{"formula": "a-InGaZnO₄ cooled at a rate of 270 × 10¹² K/s", "case": "In atom (bonded to 6 O at 2.08 to 2.49 Å), no defects, quench #4", "xc": "HSE06 on r²SCAN geometries", "remark": "such values missed their lab check, which had only other elements; a learned potential made the glass", "QCC C_Q for In-115 [MHz]": -211}